| crystal | symmetry | system | functional | E_form [eV/atom] | measured |
|---|---|---|---|---|---|
| K₂Au₃ | Immm, #71 | - | DFT-r2SCAN | -0.37 | - |
| Ba₃ZnAl₄ | P6₃mc, #186 | - | DFT-r2SCAN | -0.29 | - |
| CaIn2 | P63/mmc | - | r2SCAN+rVV10 | -0.60 | - |
| Ca₇Ag₁₆ZnSe₁₆ | C2, #5 | - | r2SCANh | -0.94 | - |
| HfMn6GaSn5 | P-6m2 | - | DFT-r2SCAN | -0.12 | - |
| Ru63Te | Fmm2 | no spin | DFT-r2SCAN | 0.03 | - |
| GeSiTe₃ | P-1, #2 | - | r2SCAN+rVV10 | -0.07 | - |
| UCuSb₂ | P2₁/m, #11 | - | DFT-r2SCAN | -0.46 | - |
| Y₂Ir₃Al | R-3m, #166 | - | DFT-r2SCAN | -0.98 | - |
| YZr₃N | Pmn2₁, #31 | - | DFT-r2SCAN | -0.75 | - |
| La2Ir4ZnGe3 | P-4m2 | - | DFT-r2SCAN | -0.82 | - |
| BaRh₂Ge₄S₆ | Pbca, #61 | - | HSEsol | -0.95 | - |
| CdZnGa₄S₈ | P-4, #81 | - | r2SCAN+rVV10 | -0.86 | - |
| CdVO₃Cl | Pnma, #62 | - | r2SCAN+rVV10 | -2.10 | - |
| STO | R-3, #148 | - | DFT-r2SCAN | -3.33 | SrTiO3 (Pm-3m): formation enthalpy -1672.4 kJ/mol (298 K) |
| Ir2GaSn2 | P63/mmc | - | DFT-r2SCAN | -0.18 | - |